Computed values

derived from HSE06, and from the study of doping limits (r²SCAN, against HSE06's band edges) predicts that Mg4InGa7Te16 (P-4) has an energy difference between the n-type and p-type doping limits of 0.51 eV.
r2SCAN gives the (031) surface plane of Mg-Cu-Zn compound MgCuZn (Imma) an E_vac − EF of 3.8 eV.
DD-r²SCANH with spin-orbit coupling gives lead aluminate (Ama2) a minimum direct energy gap less the fundamental gap with the dielectric-dependent hybrid DD-r²SCANH of 0.09 eV.
HSE06+D3 predicts that SbAsTeSeS (P21/c) has a computed minimum direct band gap of 1.41 eV, a computed E_gap with SO coupling of 1.19 eV, a ρ of 5.61 g/cm3 and an energy relative to the most stable decomposition products of 37 meV per atom.
r2SCAN predicts that Na2ZnNiO4 (P2/m) has a volume of 10 Å³ per atom.
r2SCAN gives Ca24Mg7PtO32 (Fmmm) a compression modulus of 122 GPa.
r2SCAN predicts that Ta₂NbN₃ (tantalum niobium nitride) (P6̄2m) has a ρ of 12.73 g/cm3, an energy relative to the most stable decomposition products of 16 meV per atom, a cohesive energy of the solid of 7.43 eV/atom and a total DOS at the Fermi energy of 0.03 per eV per atom.
HSE06 predicts that Cd2Si2SbAs3 (Pc) has a computed band gap Eg of 1.4 eV.
r2SCAN predicts that Co₃₆IrB₃₅ (cobalt iridium boride) (P1) (remark: the magnetic order is undecided) has a largest atomic magnetic moment of 0.88 μB, a magnetization of 0.03 T and a magnitude of the spin polarisation of the Fermi-level density of states of 7 %.
r2SCAN predicts that Al₄TiO₈ (aluminum titanium oxide) (C2/m) has a volume of 10 Å³ per atom.
r2SCAN gives the CASN (010) surface (Cc) a semilocal ionisation potential IP = E_vac − EV of 4.99 eV and a χ (semilocal DFT) of 1.17 eV.
r2SCAN predicts that Be₂Zr₄Ge₆TeS (P4mm) has a shear modulus G of 71 GPa and an elastic modulus of 171 GPa.